Calculated properties

SiHMe3 adsorbed on Ru(0001), with a quarter layer of O in hcp hollows (2×2), molecular adsorption, coverage 0.99 nm⁻²; vdW-DF2 (remark: at best metastable, as a reacted form is lower in r2SCAN+rVV10); shortest bond length between an H atom of the adsorbate and an Ru atom of the surface: 1.87 angstrom